DFT results

Y3Al2 intermetallic (P4/mbm), H_i^0 defect, 30-atom cell by mBEEF => electronic DOS in a window of about ±0.4 eV centered on the Fermi energy 0.909 states/eV per atom